Computed values

Q: What does the study of a defect (r²SCAN, along one configuration coordinate) give for Ni(In) in bixbyite In2O3?
A: The width of the defect's emission band at half its height, at 300 K is 0.51 eV and the defect's Huang-Rhys factor is 14.3.

Q: What does the study of adsorption in BEEF-vdW (on RPBE's structures) give for the (0001) surface of shandite Rh3Tl2S2?
A: The spread of the adsorption energy of H over BEEF-vdW's ensemble is 0.09 eV, the spread of the adsorption energy of S over BEEF-vdW's ensemble is 0.17 eV and the spread of the adsorption energy of H less that of S over BEEF-vdW's ensemble is 0.14 eV.

Task: estimate the r2SCAN meta-GGA result for BaPtAl6 (Imm2).
Answer: density 5.08 g/cm³, energy above competing phases 57 meV/atom, cohesive energy 4.14 eV/atom and states at Fermi level 0.35 per eV per atom

Q: What does the study of adsorption in HSE06 (starting from r²SCAN+rVV10's structures) give for the (10-1) surface of α-Hf2O(PO4)2?
A: The adsorption energy of H by HSE06 is 1.85 eV.

Task: estimate the r2SCAN meta-GGA result for tetragonal MnGaGe (P4/nmm).
Answer: density 6.73 g/cm³, energy above competing phases 38 meV/atom, cohesive energy 3.43 eV/atom and states at Fermi level 0.43 per eV per atom

Q: What does r2SCAN meta-GGA give for the (131) surface of Hf3Ni2Si3 (Cmcm) (no spin)?
A: The surface energy is 2.12 J/m².

Task: estimate the r²SCANh result for Ag8AlAs7Se16 (P-1) (no spin).
Answer: theoretical least direct gap 1.07 eV and density 6.14 g/cm³

Q: What does RPBE give for orthorhombic Hf4O (Cmce) (remark: −3.46 eV on another face)?
A: The adsorption energy of N by RPBE is -2.88 eV.

Task: estimate the optB86b-vdW result for rhombohedral Sn2O3 (R-3).
Answer: density 5.53 g/cm³ and energy above competing phases 49 meV/atom

Task: estimate the r²SCAN+rVV10 result for the (100) surface of orthorhombic AgZn2F5 (Cmcm).
Answer: surface energy 0.64 J/m²

Q: What does a search for hops corrected in HSE06 (with a learned potential, which alone relaxed some or all structures) give for tetragonal Zn2TeSe (P-4m2) (ion: Cu, by: interstitial, directions: 1)?
A: The migration barrier for interstitial Cu along the easiest path, by HSE06 is 0.03 eV.

Q: What does HSE06 with spin-orbit coupling where it matters, over all directions give for wolframite-type InVO4?
A: The mean electron mass is 2.16 electron masses.

Q: What does r2SCAN meta-GGA give for monoclinic Sc3Hf4N8 (C2/m)?
A: The volume is 12.1 Å³ per atom.

Q: What does r2SCAN meta-GGA give for tetragonal LaMg4Ni2 (P42/mnm)?
A: The density is 4.19 g/cm³, the energy above competing phases is 46 meV/atom, the cohesive energy is 2.99 eV/atom and the states at Fermi level is 0.50 per eV per atom.

Q: What does HSEsol give for monoclinic Pb7CdSn8Te16 (Cm) (remark: without spin-orbit coupling)?
A: The theoretical band gap is 0.10 eV.

Task: estimate the r2SCAN meta-GGA result for orthorhombic Sm2Cu5Al5 (Pmmm).
Answer: shear modulus 71 GPa and Young's modulus 175 GPa

Q: What does r²SCAN+rVV10 give for the (110) surface of monoclinic Sr2Rh2Ga (C2/c)?
A: The work function is 2.53 eV.

Task: estimate the HSE06 hybrid DFT result for monoclinic HgRu15C64O64 (C2/m).
Answer: theoretical band gap 2.89 eV

Task: estimate the r2SCAN meta-GGA result for neutral V(O) in tetragonal Al2RuO6 (P42/mnm) (in the oxygen-rich limit).
Answer: defect formation energy 1.68 eV

Q: What does r2SCAN meta-GGA give for monoclinic Sc5Co (C2/m)?
A: The net moment is 0.00 μB per atom.

Task: estimate the r²SCAN+rVV10 result for orthorhombic ScGeTe4 (Cmc21).
Answer: volume 29.8 Å³ per atom

Task: estimate the r²SCAN+rVV10 result for alpha-BaZn2P2.
Answer: net moment 0.00 μB per atom

Task: estimate the r2SCAN meta-GGA result for Ti3Rh2Cd3 (P-62m).
Answer: density 8.29 g/cm³, energy above competing phases 29 meV/atom, cohesive energy 3.93 eV/atom and states at Fermi level 0.52 per eV per atom

Q: What does HSE06 hybrid DFT give for triclinic Na24Er7LuBr48 (P-1) (remark: 4f levels left out)?
A: The theoretical band gap with spin-orbit coupling is 5.39 eV.